{"compound": "TiCu2P2", "space_group": "P-3m1", "system": "(01-11) surface", "method": "RPBE", "adsorption energy of atomic hydrogen at the GGA-RPBE level [eV]": 0.61}
{"compound": "tetragonal NdRh₄Ga₄ intermetallic", "space_group": "P4/nmm", "system": "(001)-oriented surface", "method": "RPBE", "adsorption energy of atomic hydrogen at the GGA-RPBE level [eV]": -0.63, "energy of adsorption of CH₃ (GGA-RPBE) [eV]": 0.28, "relative adsorption energy Ead(H) − Ead(CH₃) at the RPBE level [eV]": -0.91}
{"compound": "orthorhombic TmIn₂ intermetallic", "space_group": "Cmmm", "system": "(311)-oriented surface", "method": "RPBE", "adsorption energy of atomic hydrogen at the GGA-RPBE level [eV]": -0.46}
{"compound": "tetragonal palladium zinc phosphide Pd₈Zn₂P(001) slab", "space_group": "P4/mmm", "method": "RPBE", "adsorption energy of atomic hydrogen at the GGA-RPBE level [eV]": -0.34, "adsorption energy of atomic sulfur at the GGA-RPBE level [eV]": -1.20, "DFT-RPBE ΔΔE_ads(H − S) [eV]": 0.85}